aminated monoclinic HfO2(001), with 3.8 bridging NH2 and 3.8 bridging OH per nm², after adsorbing 7.6 HF per nm², reaction HF(g) → HF(surface, split or whole), 1.05 nm² cell / r²SCAN+rVV10 (remark: not checked against measurements; a rebuilt layer, which a real surface needn't reach; the starting surface has a lower form) / average ΔE of reaction over the coverage range from zero to the present coverage: -1.80 eV / mean differential reaction energy over the coverage step from 5.7 per nm² to this coverage: -1.45 eV
rearranged OH-terminated amorphous Al$_{2}$O$_{3}$ after adsorption of 0.9 HCl/nm², reaction HCl(g) → HCl(surface, split or whole), 1.11 nm² slab cell / RPBE//r²SCAN+rVV10 (remark: not checked against measurements; a rebuilt layer, which a real surface needn't reach; one patch of a glass that a learned potential made) / average ΔE of reaction over the coverage range from zero to the present coverage: -1.13 eV
iridium (100) surface, bare before adsorption, with 3.4 × 10¹⁴ I atoms/cm² adsorbed, reaction I(g) → I(surface), 1.18 nm² slab cell / rev-vdW-DF2//r²SCAN+rVV10 (remark: r2SCAN+rVV10 missed its lab check) / average ΔE of reaction over the coverage range from zero to the present coverage: -3.44 eV
4H-SiC(0001) (top Si atoms each bonded to one H) after replacing 3.1 H/nm² with Br, reaction H(surface) + HBr(g) → Br(surface) + H2(g), 0.98 nm² slab cell / rev-vdW-DF2//r²SCAN+rVV10 (remark: r2SCAN+rVV10 missed its lab check on metals; on the hexagonally stacked one of this polytype's two terraces) / average ΔE of reaction over the coverage range from zero to the present coverage: -0.91 eV / mean differential reaction energy over the coverage step from 1.0 per nm² to this coverage: -0.91 eV
HF-adsorbed a-InGaZnO$_{4}$ (6.0 HF/nm², initially bare surface), reaction HF(g) → HF(surface, split or whole), 1.16 nm² slab cell / rev-vdW-DF2//r²SCAN+rVV10 (remark: not checked against measurements; a rebuilt layer, which a real surface needn't reach; one patch of a glass that a learned potential made) / mean differential reaction energy over the coverage step from 3.4 per nm² to this coverage: -1.12 eV
reconstructed, initially bare β-Si$_{3}$N$_{4}$(0001) surface with 9.3 HF/nm² adsorbed, reaction HF(g) → HF(surface, split or whole), 1.50 nm² slab cell / RPA@PBEsol//r²SCAN+rVV10 (remark: not checked against measurements; a rebuilt layer, which a real surface needn't reach; its edge-sharing tetrahedra may be unusually reactive) / average ΔE of reaction over the coverage range from zero to the present coverage: -2.90 eV
GaN(10-10) passivated by one OH on each outermost Ga and one H on each outermost N, after replacing 6.1 OH per nm² by Br, reaction OH(surface) + HBr(g) → Br(surface) + H2O(g), 0.99 nm² slab cell / r²SCAN+rVV10 (remark: not checked against measurements) / average ΔE of reaction over the coverage range from zero to the present coverage: -0.41 eV / mean differential reaction energy over the coverage step from 4.1 per nm² to this coverage: -0.13 eV
initially bare rutile GeO2(110), after adsorbing 2.8 HBr per nm², reaction HBr(g) → HBr(surface, split or whole), 1.07 nm² cell / RPBE//r²SCAN+rVV10 (remark: not checked against measurements; sensitive to the slab's thickness) / average ΔE of reaction over the coverage range from zero to the present coverage: -0.94 eV / mean differential reaction energy over the coverage step from 1.9 per nm² to this coverage: -0.89 eV
initially bare diamond(100), with symmetric dimers (2×1), after adsorbing 4.0 HCl per nm², reaction HCl(g) → HCl(surface, split or whole), 1.01 nm² slab cell / HSE06//r²SCAN+rVV10 (remark: r2SCAN+rVV10 missed its lab check on metals; r2SCAN+rVV10's magnetism here may be an artefact) / average ΔE of reaction over the coverage range from zero to the present coverage: -3.27 eV / mean differential reaction energy over the coverage step from 1.0 per nm² to this coverage: -3.28 eV
bare buckled-dimer Ge(100), p(2×2) cell, following iodine adsorption to 6.3 × 10¹⁴ cm⁻², reaction 1/2 I2(g) → I(surface), 1.28 nm² slab cell / RPBE//r²SCAN+rVV10 (remark: r2SCAN+rVV10 missed its lab check on metals) / average ΔE of reaction over the coverage range from zero to the present coverage: -0.96 eV / mean differential reaction energy over the coverage step from 4.7 per nm² to this coverage: -0.63 eV
ruthenium (10-10) surface, bare before adsorption, with 1.1 × 10¹⁴ N atoms/cm² adsorbed, reaction 1/2 N2(g) → N(surface), 0.92 nm² slab cell / r²SCAN+rVV10 (remark: this method missed its lab check; r2SCAN+rVV10's magnetism here may be an artefact) / average ΔE of reaction over the coverage range from zero to the present coverage: -0.77 eV
initially bare Si(111), with adatoms and rest atoms (2×2), after adsorbing 15.6 Cl per nm², reaction 1/2 Cl2(g) → Cl(surface), 1.53 nm² cell / r²SCAN+rVV10 (remark: this method missed its lab check on metals; a rebuilt layer, which a real surface needn't reach) / average ΔE of reaction over the coverage range from zero to the present coverage: -2.05 eV / mean differential reaction energy over the coverage step from 11.7 per nm² to this coverage: -1.07 eV